First-principles data

When interstitial O in zinc-blende ZnSe (F-43m) is calculated with DD-RSH-CAM, the shortest O–Se bond length, q = +1 is 1.71 angstrom.